Calculated properties

Ta₂CAs (R3m, No. 160) / r²SCAN / Fermi-level density of states 0.42 per eV per atom
Y₂W₃Si₄ (P2₁/c, No. 14) / r²SCAN / volume 16.7 Å³ per atom